DFT results

Ag in Fm-3m, cleavage through a sheet of Ge on Ag sites in the (111) plane, 3.42 Ge per nm² or 1 per 4 primitive cells of the plane, neutral cell, cut between atomic planes 2.37 Å apart
functional: DFT-r2SCAN
remark: this method missed its lab check
change in the relaxed work of separation per Ge atom (its segregation energy from the crystal to the new surface, negative if it embrittles): -0.37 eV
relative change in the relaxed work of separation (from the pure crystal's): -10.9 %